Formula  Case  Functional  Remark  Result
SiH2C(CH3)(NCH3)2 adsorbed on Ni/Si-terminated NiSi(010) (axes b < a < c)  -  rev-vdW-DF2  -  longest Si-H bond length within the adsorbate 1.61 Å
Si2H6 on CoSi2(111) with Si termination and an Cl precoverage of 9.0 per nm²  1.12 nm² cell  rev-vdW-DF2  the surface itself rearranges; may include a further rebuilding of the surface  longest Si-H bond length within the adsorbate 1.50 Å; Si-Si bond length within the adsorbate 2.34 Å